DFT results

crystal, symmetry, theory, result
monoclinic Y2RhGe, "P2_1/m, No. 11", r2SCAN meta-GGA, ⟨q_Bader⟩(Y) 1.62 e; ⟨q_Bader⟩(Rh) -1.80 e; ⟨q_Bader⟩(Ge) -1.43 e
monoclinic Ta3Nb4W4, "C2/m, No. 12", r2SCAN meta-GGA, ⟨q_Bader⟩(Ta) 0.27 e; ⟨q_Bader⟩(Nb) 0.43 e; ⟨q_Bader⟩(W) -0.63 e
orthorhombic MoIr2, "Pnma, No. 62", r2SCAN meta-GGA, ⟨q_Bader⟩(Mo) 1.06 e; ⟨q_Bader⟩(Ir) -0.53 e
rhombohedral LaAmO4, "R-3m, No. 166", r2SCAN meta-GGA, ⟨q_Bader⟩(La) 2.17 e; ⟨q_Bader⟩(Am) 2.46 e; ⟨q_Bader⟩(O) -1.16 e